Q: What does r2SCAN+U give for tetragonal manganese gold protactinium oxide MnAuPaO6 in P4_2nm, no. 102?
A: The electron effective mass m* is 1.70 m_e.

Task: estimate the r2SCAN+rVV10 result for triclinic C12H17NO3 in P-1, no. 2.
Answer: electron effective mass m* 2.70 m_e

Task: estimate the r²SCAN result for In2GeS4 in Pnma.
Answer: electron effective mass m* 0.30 m_e

Q: What does r2SCAN+rVV10 give for Ca3TeS2 in Immm?
A: The electron effective mass m* is 0.42 m_e.

Q: What does r2SCAN+U+rVV10 give for monoclinic ordered VI1.5Br0.5 in C2/m, no. 12?
A: The electron effective mass m* is 2.60 m_e.

Task: estimate the r²SCAN result for tetragonal thallium zinc palladium fluoride Tl2ZnPdF6 in P4/mmm, no. 123.
Answer: electron effective mass m* 13.00 m_e

Q: What does r2SCAN+U+rVV10 give for monoclinic rubidium silver vanadium bromide Rb2AgVBr6 in C2/m, no. 12?
A: The electron effective mass m* is 7.80 m_e.

Q: What does r2SCAN+rVV10 give for monoclinic silver tin chloride Ag3SnCl7 in Cm, no. 8?
A: The electron effective mass m* is 0.51 m_e.

Task: estimate the r2SCAN+rVV10 result for Tl2GeBrCl3 in I4mm.
Answer: electron effective mass m* 0.31 m_e

Q: What does r2SCAN+rVV10 give for monoclinic potassium lanthanum dysprosium telluride K3La2DyTe6 in C2/m, no. 12?
A: The electron effective mass m* is 0.56 m_e.

Q: What does r2SCAN+U give for α-NaFeO2 in R-3m?
A: The electron effective mass m* is 2.40 m_e.

Task: estimate the r²SCAN result for NaPbYF6 in P42nm.
Answer: electron effective mass m* 1.60 m_e